Formula; Symmetry; System; Theory; Remark; Result
Si (Fd-3m) with Pb on 3.12% of the Si sites (1.5×10²¹ cm⁻³); -; periodic array of neutral dopants, at the undoped r2SCAN lattice, no spin-orbit coupling; HSE06 on r2SCAN geometries; "not checked against measurements; other states lie between the host-like edges"; calculated energy gap between the highest occupied and lowest unoccupied bands of the doped cell on the k-point mesh 0.917 eV
bare Pt(111); -; "reaction Mo(NtBu)2(NMe2)2 → C12H29MoN4* + H* (by C-H scission; Mo(NtBu)2(NMe2)2 = bis(tert-butylimido)bis(dimethylamido)molybdenum), 1.07 nm² cell, gas at 10 Pa"; transition-state theory on rev-vdW-DF2//r2SCAN+rVV10; "this method missed its lab check on sticking probabilities; its electronic state is in doubt; with estimated vibrations"; "Arrhenius E_a of the reaction from the adsorbed state at 250 °C 0.60 eV; log10(k/s⁻¹) from the adsorbed state at 250 °C 7.3; log10(k_rev/s⁻¹) at 250 °C 2.2; log10 of the reaction probability per impingement at T = 250 °C 0.0"
α-ThSi2-type LaSi2; I41/amd; -; r2SCAN; not checked against measurements; "squared Drude plasma frequency (ħω_p)² along a 25.8 eV²; squared Drude plasma frequency (ħω_p)² along c 22.9 eV²"
pristine tetragonal SrTiO₃(001) with SrO termination; -; etch step CH2F2(g) → CH2F (on 1 O and 1 Sr) + F (on 2 Sr) (CH2F2 breaking its C-F bond), 1.21 nm² cell; r2SCAN+rVV10; -; "zero-point energy correction to the activation barrier, relative to the adsorbed state -0.07 eV; ZPVE correction to the saddle-point energy relative to isolated reactants -0.04 eV; ΔZPE of adsorption before reaction 0.03 eV; zero-point vibrational energy correction to the reaction energy, separated reactants to product 0.01 eV"